DFT results

| Crystal | Symmetry | Functional | Contrast of the mask's dense lines [%] | Mask's difference in best focus between two pitches [nm] |
|---|---|---|---|---|
| InIr5Lu2B2 | Cmmm | Meep, on r2SCAN | 96.8 | 5.1 |
| Ir2TaB2 | Cc | Meep, on r2SCAN | 96.1 | 5.7 |